First-principles data

When Rb2MnPdF6 in Fm-3m, cubic is calculated with r²SCAN+U, the highest magnetic moment on any atom is 4.10 μ_B, the J_s is 0.23 T and the energy by which FM order is favored over the best competing order is 56 meV per magnetic atom.
When Na2CoS2 in Ibam, orthorhombic is calculated with r²SCAN+rVV10, the calculated band-gap energy is 1.31 eV.